| Formula | Symmetry | Theory | Result | experiment |
|---|---|---|---|---|
| Ca₂In | No. 62 | DFT-r2SCAN | density 3.36 g/cm³; energy above competing phases -2 meV/atom; cohesive energy 2.66 eV/atom; states at Fermi level 0.65 per eV per atom | - |
| NiSi₃₅C₃₆ | No. 156 | DFT-r2SCAN | density 3.28 g/cm³; energy above competing phases 64 meV/atom; cohesive energy 6.38 eV/atom; states at Fermi level 0.04 per eV per atom | - |
| ThCo₂Al₅ | No. 71 | DFT-r2SCAN | density 6.17 g/cm³; energy above competing phases 2 meV/atom; cohesive energy 4.65 eV/atom; states at Fermi level 0.44 per eV per atom | - |
| Pd₃Ge₂ | No. 63 | DFT-r2SCAN | density 9.75 g/cm³; energy above competing phases 40 meV/atom; cohesive energy 4.45 eV/atom; states at Fermi level 0.29 per eV per atom | - |
| PtO | P42/mmc | DFT-r2SCAN | density 13.60 g/cm³; energy above competing phases 103 meV/atom; cohesive energy 4.63 eV/atom; states at Fermi level 0.13 per eV per atom | density 14.1 g/cm³ |
| CsTbS2 | P63/mmc | r2SCAN+rVV10 | density 5.14 g/cm³; energy above competing phases -157 meV/atom | - |
| Al₁₅Ge₁₆O₄₅(BO₃) | No. 143 | DFT-r2SCAN | density 4.17 g/cm³; energy above competing phases 48 meV/atom; cohesive energy 5.64 eV/atom | - |
| Ga₁₁Si₃₆C₃₆BiN₁₂ | No. 8 | DFT-r2SCAN | density 4.20 g/cm³; energy above competing phases 107 meV/atom; cohesive energy 5.89 eV/atom | - |
| barium bismuthate (BaBiO₃) | No. 146 | DFT-r2SCAN | density 7.20 g/cm³; energy above competing phases 90 meV/atom; cohesive energy 4.45 eV/atom | BaBiO3 (orthorhombic): density 7.88 g/cm³ |
| In₃PTe₂Se | No. 31 | r2SCAN+rVV10 | density 5.39 g/cm³; cohesive energy 3.19 eV/atom | - |
| ZnTiN2 | P3m1 | DFT-r2SCAN | density 5.54 g/cm³; energy above competing phases 44 meV/atom; cohesive energy 4.95 eV/atom | - |
| Ag₂CdGeTeSe₃ | No. 1 | r2SCAN+rVV10 | density 5.90 g/cm³; energy above competing phases 30 meV/atom; cohesive energy 3.09 eV/atom | - |
| Zr₇GeO₁₆ | No. 1 | DFT-r2SCAN | density 5.77 g/cm³; energy above competing phases 47 meV/atom; cohesive energy 7.17 eV/atom | - |
| K₂Mn₃F₈ | No. 65 | r2SCAN+U | density 3.45 g/cm³; energy above competing phases 22 meV/atom | - |
| AcGaN | No. 129 | DFT-r2SCAN | density 8.54 g/cm³; energy above competing phases 152 meV/atom; cohesive energy 4.62 eV/atom; states at Fermi level 0.27 per eV per atom | - |
| Sc₂In₄O₉ | No. 165 | r2SCAN+rVV10 | density 6.23 g/cm³; energy above competing phases 37 meV/atom; cohesive energy 5.52 eV/atom | - |
| Cs₃SbSe₃ | No. 198 | r2SCAN+rVV10 | density 4.29 g/cm³; energy above competing phases -77 meV/atom; cohesive energy 3.05 eV/atom | - |
| Rh₃TlPbS₂ | No. 166 | r2SCAN+rVV10 | density 10.06 g/cm³; energy above competing phases -36 meV/atom; cohesive energy 4.63 eV/atom; states at Fermi level 0.04 per eV per atom | - |
| AgIn₂SbTe₂ | No. 8 | DFT-r2SCAN | density 5.71 g/cm³; energy above competing phases 19 meV/atom; cohesive energy 2.77 eV/atom | - |
| Sc₉Mg₃O₂ | No. 164 | DFT-r2SCAN | density 3.04 g/cm³; energy above competing phases 36 meV/atom; cohesive energy 4.28 eV/atom; states at Fermi level 0.83 per eV per atom | - |
| PrCoSb₂ | No. 129 | DFT-r2SCAN | density 7.64 g/cm³; energy above competing phases 88 meV/atom; states at Fermi level 0.39 per eV per atom | - |
| bismuth niobate (BiNbO₄) | No. 60 | r2SCAN+rVV10 | density 7.22 g/cm³; cohesive energy 5.78 eV/atom | BiNbO4 (phase not stated): density 7.297 g/cm³ (from XRD lattice parameters) |
| Mg3Pd | P63/mmc | DFT-r2SCAN | density 3.86 g/cm³; energy above competing phases 26 meV/atom; cohesive energy 2.70 eV/atom; states at Fermi level 0.45 per eV per atom | - |
| Sc3ReO | Cmcm | DFT-r2SCAN | density 6.91 g/cm³; energy above competing phases 94 meV/atom; cohesive energy 5.80 eV/atom; states at Fermi level 0.43 per eV per atom | - |